tetragonal Cd₂ZnSeTe₂ [I-4m2], shear strain of +2.4% between the [001] and [100] directions; Stillinger-Weber (force field); lowest optical phonon at the zone centre (negative if imaginary) 65.25 cm⁻¹
orthorhombic Mg₄SnS₅ [Immm]; MS1; volume 19.2 Å³ per atom
monoclinic LiNb₃O₈ [Cm]; DFT (PBEsol) (remark: doubtful); hole mass (harmonic mean over directions) 4.011 m_e
orthorhombic ordered Ba₀.₅Ca₀.₅IrGe₃ [Amm2], at 3 GPa; DFT (r2SCAN); volume 19.8 Å³ per atom
monoclinic Fe₉Ge [C2/m], at 5 GPa; HISS; magnetic moment 2.46 μB per atom
rhombohedral MoRu₄Co [R3]; PET-OMat-S (machine-learned potential); formation energy 0.02 eV per atom
monoclinic BiBr₃ [C2/m], (001)-plane biaxial strain: +1%; DFT (LDA); energy relative to the unstrained cell 0.624 meV/atom; mean in-plane stress, positive in tension 0.314 GPa
tetragonal La₃ZnIn₂ [P4/mmm]; WC; density of states within about 0.2 eV of the Fermi level 0.845 states/eV per atom
Ba4AsSe2Br [P2/m]; DFT (r2SCAN); lowest optical phonon at the zone centre (negative if imaginary) 51.19 cm⁻¹
tetragonal Sr₂TiO₃F₂ [P4/nmm]; PBEsol+U; calculated smallest direct gap 3.416 eV
tetragonal Zr₂Pt₂AlSb [I-42d]; PET-OMat-S (machine-learned potential); elastic constant C44 69.64 GPa; Poisson's ratio (Hill average) 0.296; longitudinal speed of sound in a polycrystal 4.864 km/s; transverse speed of sound in a polycrystal 2.619 km/s; elastic Debye temperature 315.4 K
rhombohedral Hf₂Ti₃Pt [R-3m]; DFT (r2SCAN); lowest optical phonon at the zone centre (negative if imaginary) 72.71 cm⁻¹
Sc3ZnAl3Ge2 [P-62m]; DFT (LDA); density of states within about 0.2 eV of the Fermi level 0.488 states/eV per atom
tetragonal ordered CsBa₀.₂₅Sr₀.₇₅Bi [I-42m], (001)-plane biaxial strain: -0.8%; DFT (PBEsol) (remark: without LO-TO splitting); highest zone-center phonon 133 cm⁻¹
YAu2Si2 [I4/mmm], +4.5% shear strain between [110] and [001]; hybrid DFT (HSE06) (remark: without LO-TO splitting); highest zone-center phonon 496 cm⁻¹
RbLiCd3O4 [Cm]; hybrid DFT (HSE06); mean distance from the Rb site to its 6 nearest neighbours 2.936 Å